Computed values

Calculations on TaIrSi (F-43m) with rev-vdW-DF2 yield a hole effective mass (harmonic mean over directions) of 0.686 m0.
Calculations on PbHf$_{2}$GeO$_{8}$ (Cmmm) with DFT (LDA) yield a hole effective mass (harmonic mean over directions) of 1.870 m0.
With DFT-PBEsol, we obtain for ZnSc2GeN4 (Pm) (remark: doubtful) a hole effective mass (harmonic mean over directions) of 2.434 m0.
Calculations on KTlSn2Br6 (R3) with DFT-r2SCAN (remark: doubtful: it relaxed to a cell whose proportions differ from the given one's by over 8%) yield a hole effective mass (harmonic mean over directions) of 0.542 m0, a G$_{VRH}$ of 2.13 GPa, an isotropic Young's modulus in the Voigt–Reuss–Hill (VRH) scheme of 5.81 GPa, a frequency of the highest optical mode at Γ in the computed cell of 174.8 1/cm, an excess enthalpy over a mechanical mixture of R3c TlSnBr$_{3}$ and R3c KSnBr$_{3}$ of 0.209 meV atom⁻¹ and a Poisson's ratio from the Hill-averaged bulk and shear moduli of 0.366.
With LDA+SOC, we obtain for NH$_{4}$At (Imm2) a hole effective mass (harmonic mean over directions) of 0.610 m0.
With DFT-PBEsol, we obtain for Pb$_{2}$Ag$_{2}$BrCl$_{5}$ (Cm) (remark: doubtful) a hole effective mass (harmonic mean over directions) of 1.115 m0.
Calculations on CdZnFr$_{2}$I$_{6}$ (P$\bar{3}$m1) with DFT-PBEsol yield a hole effective mass (harmonic mean over directions) of 0.730 m0, a c$_{11}$ of 23.37 GPa, a c$_{12}$ of 8.94 GPa, a c$_{13}$ of 4.39 GPa and a c$_{33}$ of 28.91 GPa.
Calculations on Ga$_{2}$BaSeSTe$_{2}$ (Ama2) with DFT-PBEsol yield a hole effective mass (harmonic mean over directions) of 0.575 m0, a G$_{VRH}$ of 15.65 GPa, an isotropic Young's modulus in the Voigt–Reuss–Hill (VRH) scheme of 39.56 GPa, a frequency of the highest optical mode at Γ in the computed cell of 329.7 1/cm, an excess enthalpy over a mechanical mixture of Cccm BaGa$_{2}$Se$_{2}$Te$_{2}$ and Cccm BaGa$_{2}$S$_{2}$Te$_{2}$ of 1.031 meV atom⁻¹ and a Poisson's ratio from the Hill-averaged bulk and shear moduli of 0.264.